Compound  Symmetry  Theory  Result
KMgScTe$_3$  P2$_1$/m  r²SCAN+rVV10  average Bader volume of K 22.8 Å^3; average Bader volume of Mg 6.8 Å^3; average Bader volume of Sc 12.2 Å^3; average Bader volume of Te 50.8 Å^3
Pd5Ag5Au2  C2/m  r²SCAN  average Bader volume of Pd 16.2 Å^3; average Bader volume of Ag 15.4 Å^3; average Bader volume of Au 18.4 Å^3
Mg$_8$Pt$_2$Ge  C2/m  r²SCAN  average Bader volume of Mg 7.4 Å^3; average Bader volume of Pt 52.5 Å^3; average Bader volume of Ge 46.9 Å^3
MgGa5  Cm  r²SCAN  average Bader volume of Mg 6.6 Å^3; average Bader volume of Ga 20.5 Å^3
Ca6PtP2  P-62m  r²SCAN+rVV10  average Bader volume of Ca 15.6 Å^3; average Bader volume of Pt 52.4 Å^3; average Bader volume of P 40.8 Å^3
CaFe$_4$Sb$_{12}$  Im$\bar{3}$  r²SCAN  average Bader volume of Ca 14.9 Å^3; average Bader volume of Fe 13.5 Å^3; average Bader volume of Sb 26.7 Å^3
NH3BH3  Pmn21  r²SCAN+rVV10  average Bader volume of N 14.3 Å^3; average Bader volume of H 7.2 Å^3; average Bader volume of B 3.1 Å^3
Ca2NiAs2  Cmc21  r²SCAN  average Bader volume of Ca 14.4 Å^3; average Bader volume of Ni 15.9 Å^3; average Bader volume of As 34.1 Å^3
La$_3$AuC  C2/m  r²SCAN  average Bader volume of La 27.8 Å^3; average Bader volume of Au 34.6 Å^3; average Bader volume of C 18.6 Å^3
CuReO$_3$F$_2$  P2$_1$/m  r²SCAN  average Bader volume of Cu 11.3 Å^3; average Bader volume of Re 9.2 Å^3; average Bader volume of O 14.5 Å^3; average Bader volume of F 13.4 Å^3
ordered Ta$_5$Te$_{0.5}$Se$_{1.5}$  P4mm  r²SCAN+rVV10  average Bader volume of Ta 17.0 Å^3; average Bader volume of Te 28.8 Å^3; average Bader volume of Se 24.0 Å^3
K$_2$CoBr$_2$Cl$_4$  C2/m  r²SCAN+U+rVV10  average Bader volume of K 20.8 Å^3; average Bader volume of Co 9.0 Å^3; average Bader volume of Br 32.2 Å^3; average Bader volume of Cl 28.2 Å^3
Ca2PtGa10  I4/mmm  r²SCAN  average Bader volume of Ca 14.8 Å^3; average Bader volume of Pt 23.5 Å^3; average Bader volume of Ga 19.7 Å^3
LaBiO3  Pnma  r²SCAN  average Bader volume of La 18.8 Å^3; average Bader volume of Bi 20.4 Å^3; average Bader volume of O 15.6 Å^3
Sc$_3$Sb$_2$P  Fddd  r²SCAN  average Bader volume of Sc 11.7 Å^3; average Bader volume of Sb 36.5 Å^3; average Bader volume of P 30.2 Å^3
CuRuO4  P21/c  r²SCAN+U  average Bader volume of Cu 8.8 Å^3; average Bader volume of Ru 9.4 Å^3; average Bader volume of O 11.0 Å^3
Pt$_2$CuAu  C2/m  r²SCAN  average Bader volume of Pt 16.4 Å^3; average Bader volume of Cu 10.7 Å^3; average Bader volume of Au 16.5 Å^3
BaAgNbSe$_4$  P2$_1$/m  r²SCAN+rVV10  average Bader volume of Ag 21.8 Å^3; average Bader volume of Ba 28.3 Å^3; average Bader volume of Nb 15.0 Å^3; average Bader volume of Se 33.8 Å^3
HfMn$_4$Al$_8$  I4/mmm  r²SCAN  average Bader volume of Hf 16.1 Å^3; average Bader volume of Mn 18.4 Å^3; average Bader volume of Al 12.8 Å^3
Tl$_3$Bi$_3$NpS$_8$  R$\bar{3}$m  r²SCAN+rVV10  average Bader volume of Tl 30.6 Å^3; average Bader volume of Bi 22.1 Å^3; average Bader volume of Np 19.2 Å^3; average Bader volume of S 29.5 Å^3
LiTl$_2$ScBr$_6$  P2$_1$/c  r²SCAN+rVV10  average Bader volume of Li 3.9 Å^3; average Bader volume of Tl 31.0 Å^3; average Bader volume of Sc 10.3 Å^3; average Bader volume of Br 35.3 Å^3
MgAu$_4$Zn$_2$Ga  R$\bar{3}$m  r²SCAN  average Bader volume of Mg 5.4 Å^3; average Bader volume of Au 22.1 Å^3; average Bader volume of Zn 12.1 Å^3; average Bader volume of Ga 12.6 Å^3
Na$_2$MoReO$_6$  P2$_1$/c  r²SCAN+U  average Bader volume of Na 8.0 Å^3; average Bader volume of Mo 10.9 Å^3; average Bader volume of Re 8.9 Å^3; average Bader volume of O 13.0 Å^3
Cs$_2$RbTlF$_4$  P2/m  r²SCAN  average Bader volume of Cs 34.5 Å^3; average Bader volume of Rb 26.3 Å^3; average Bader volume of Tl 30.8 Å^3; average Bader volume of F 17.3 Å^3